Within OFR2, a neutral vacant F site (10-fold site) in SrPb$_2$F$_6$ (space group Immm) (36-atom host supercell) is found to have a total spin moment per cell of 1 μB and a maximum site-projected spin moment of 0.130 μB.
Within LDA, the (1 0 0) Hf$_2$TiC$_2$ surface (space group C2/m) (9.5 Å thick) (remark: doubtful: it includes the strain energy of another functional's geometry) is found to have a surface energy of 2.89 J/m².
Within r2SCAN, Ca$_2$BiF (space group P4/nmm) is found to have an average volume per atom of 24.2 Å^3/atom.
A neutral Te-on-Sn antisite in SnMoTe$_4$ (space group P-6m2) (24-atom host supercell) was studied in HSE06, where its density of states within about 0.4 eV of the Fermi energy equals 0.299 states/eV per atom.
Neutral interstitial Si in Ti$_8$PdSi$_2$Sb$_4$ (space group C2) (30-atom host supercell) was studied in r2SCAN, where its density of states within about 0.4 eV of the Fermi energy equals 0.690 states/eV per atom.
Within LDA, Pd$_3$Sn$_2$S$_2$ (space group I2$_1$3) is found to have a density of states within about 0.4 eV of the Fermi energy of 0.354 states/eV per atom.
Within BEEF-vdW, a neutral Rh-on-Au antisite (4-fold site) in Ca2RhAu3Ga4 (space group P-4m2) (30-atom cell) is found to have a density of states within about 0.4 eV of the Fermi energy of 0.397 states/eV per atom.
The (10-10) surface of CaSb (space group P63/mmc) (8.2 Å film) was studied in HISS, where its electron affinity (EA) equals 2.85 eV.
Within MS-B86bl, the (0 0 1) Nb$_3$Ru surface (space group Cmcm) (9.0 Å thick) (remark: doubtful: it includes the strain energy of another functional's geometry) is found to have a surface energy of 2.54 J/m².
the (0 0 1) RhCo surface (space group C2/m) (17.3 Å thick) was studied in MACE-MPA-0 (machine-learned potential), where its surface energy equals 2.29 J/m².
Ti$_2$CO (space group I4$_1$/amd) was studied in MACE-MPA-0 (machine-learned potential), where its G$_H$ equals 148.3 GPa, its Hill-averaged Young's modulus equals 363.2 GPa, its second-order elastic constant C$_{11}$ equals 541.4 GPa, its second-order elastic constant C$_{12}$ equals 121.7 GPa, its second-order elastic constant C$_{13}$ equals 100.7 GPa and its second-order elastic constant C$_{33}$ equals 315.0 GPa.
Within r²SCAN+D3(BJ), a sheet of GeBiTe$_3$ (space group P-31m) (1L) is found to have a direction-averaged hole mass m$_h$ (harmonic mean) of 0.671 m₀.
Within PBEsol+DMFT, Nb$_3$Cu (space group Pm-3n) is found to have a largest long-lived d-shell local moment in the paramagnetic state of 0.200 μB, a largest equal-time local magnetic moment of any d shell of 1.754 μB and a quasi-particle mass in units of the bare band mass of 1.160.
SnGeSe2 (space group Pmn21) was studied in r²SCAN+rVV10, where its lattice parameter along the a axis equals 3.963 angstrom, its b equals 11.23 angstrom and its cell length c equals 4.574 angstrom.
the (1 0 1) Ba$_3$Cu$_2$O$_6$ surface (space group I4/mmm) (3.8 Å thick) was studied in PBEsol, where its mean nearest-neighbour (NN) spacing equals 2.080 angstrom, its vertical distance between the film's topmost and bottommost nuclei equals 2.624 angstrom and its shortest nearest-neighbor distance equals 1.878 angstrom.
A neutral vacant Ge site (site 2 of 3) in SnGe$_3$SeTe$_3$ (space group R3m) (32-atom host supercell) was studied in PBEsol, where its theoretical E$_{gap}$ (HOMO-LUMO) equals 0.000 eV.